Formula & Symmetry & System & Theory & Remark & Result & lab value \\
\hline
α-quartz SiO2 & P3221 & - & HSE06 & - & computed energy gap 7.70 eV & band gap 9.0 eV (quartz, approximate) \\
rhombohedral Be3InPS3 & R3m & - & r2SCAN+rVV10 & - & mass per unit volume 3.26 g/cm^3; energy above the convex hull of competing phases 173 meV/atom; E_coh per atom 4.23 eV per atom & - \\
tetragonal CdIn2Sn & P4/mmm & (212) facet & r²SCAN & perhaps lowered by a distortion & specific surface energy 0.32 J/m2 & - \\
Rb2TlP7 & P1 & (120) surface & r2SCAN+rVV10 & - & specific surface energy 0.27 J/m2 & - \\
cubic Sn3As4 & P-43m & - & r²SCAN & - & rigidity modulus 25 GPa; Young's modulus 63 GPa & - \\
rhombohedral NaBiSe2 & R-3m & - & r2SCAN, of the electrons alone, at long wavelengths & - & birefringence 0.853; refractive index 3.032 & - \\
tetragonal Li7MgCu4Ge3Si & P-42m & - & r2SCAN+rVV10 & - & net magnetization 0.00 μB per atom & - \\
cubic HfMo & Pm-3m & - & r²SCAN & - & bulk modulus 167 GPa & - \\
LiMg2RuH7 & P63/mmc & - & r2SCAN+rVV10 & - & bulk modulus 59 GPa & - \\
monoclinic BaLa2B2C2N2 & P21/c & temperature: 300 & Boltzmann equation in PET-MAD, on a structure that the potential relaxed and DFT didn't & - & relative coherence contribution to the lattice thermal conductivity at 300 K (BTE, machine-learned potential) 7.25 %; proportion of heat-carrying phonon scattering due to 4-phonon interactions at 300 K (Peierls-Boltzmann equation, machine-learning force field) 8.9 %; Λ at κ_cum/κ_L = 0.5 (MLP-based phonon BTE, 300 K) 25.6 nm; MLIP lattice thermal conductivity in the a direction at 300 K from the phonon BTE 3.73 W m-1 K-1; κ_lat along the b axis at 300 K from the phonon Boltzmann equation with a machine-learned potential 2.58 W m-1 K-1; c-axis κ_lat at 300 K from Boltzmann transport with a machine-learned force field 2.98 W m-1 K-1 & - \\
1T-HfSe2 & - & - & vdW-DF-cx & - & mass per unit volume 7.64 g/cm^3; energy above the convex hull of competing phases -147 meV/atom & density 7.46 g/cm³ \\
rhombohedral MgAl3 & R-3m & (10-11) facet & PBEsol & - & work function Φ 3.97 eV & - \\
Sr4Hf3Si(BO3)8 & R-3 & - & r²SCAN & - & cell volume per atom 11.6 Å^3/atom & - \\
Mg6NiO8 & Fm-3m & - & AMSET without the carriers' screening of phonons (r2SCAN's bands fitted to HSE06's, with spin-orbit coupling) & - & polar optical phonon (POP) fraction of intrinsic electron scattering at 600 K 99 %; n-type power factor anisotropy at 600 K (AMSET, best-axis peak over worst-axis value at the same doping) 1.0; peak n-type thermoelectric power factor S²σ at 600 K along the most favorable axis, from AMSET 4.3 μW/(cm K²); electron conductivity σ_n at 600 K (10¹⁹ electrons/cm³, AMSET) 8 S/cm; AMSET carrier mobility at an n-type doping level of 10¹⁹ cm⁻³ and T = 600 K 5 cm²/(V s) & - \\
tetragonal Tm4HfN5 & I4/m & - & r²SCAN & - & cell volume per atom 13.1 Å^3/atom & - \\
hexagonal IrTa3O9 & P6322 & - & r²SCAN & - & mass per unit volume 8.87 g/cm^3; energy above the convex hull of competing phases 224 meV/atom; E_coh per atom 6.79 eV per atom & - \\